Simulation summary

Formula & Space group & Case & Theory & Remark & Surface energy [J m⁻²] \\
\hline
C3 Mo1 Si2 & Imm2 & (010) facet, 4.8 Å film & PBE & - & 1.54 \\
Pb4SSeTe2 & C2/m & (010) surface, 8.8 Å film & PBEsol & - & 0.34 \\
HfNb2CN2 & Immm & (001) surface, 18.8 Å film & PET-OMat-S (machine-learned potential) & - & 1.80 \\
Hf2RuNi & P4/mmm & (110) surface, 4.5 Å film & PBE & - & 1.66 \\
Co3 Ge2 & P$\bar{6}$m2 & (11$\bar{2}$0) facet, 5.8 Å film & PBEsol & - & 1.73 \\
C1 N2 Ta3 & Amm2 & (010) facet, 9.2 Å film & PBE & - & 3.05 \\
Au1 Co1 & P4/mmm & (110) facet, 3.9 Å film & PET-OMat-S (machine-learned potential) & - & 1.20 \\
Ge1 Ni1 Ti1 & Pnma & (010) facet, 7.5 Å film & r²SCAN & - & 2.35 \\
Si2CGe & Cm & (010) surface, 6.8 Å film & LDA & doubtful: it includes the strain energy of another functional's geometry & 1.31 \\
Au4 V1 & I4/m & (110) facet, 4.6 Å film & PBE & - & 0.94 \\
GeSiCSn & P3m1 & (11-20) surface, 5.6 Å film & PET-OMat-S (machine-learned potential) & - & 0.88 \\
zinc-blende BAs & - & (110) facet, 11.9 Å film & SevenNet-l3i5 (machine-learned potential) & - & 1.01 \\
Heusler Co$_{2}$MnSi & Fm$\bar{3}$m & (110) facet, 7.8 Å film & PBE & doubtful: it includes the strain energy of another functional's geometry & 2.30 \\
F6 Li2 Sn1 & P$\bar{3}$1m & (10$\bar{1}$0) facet, 17.5 Å film & PET-MAD-S 1.6 (machine-learned potential) & - & 0.38 \\
Ta3Ge4Si2 & C2 & (001) surface, 13.4 Å film & optB86b-vdW & doubtful: it includes the strain energy of another functional's geometry & 2.29 \\
Se1 Te8 & C2 & (100) facet, 14.8 Å film & PBEsol & - & 0.21 \\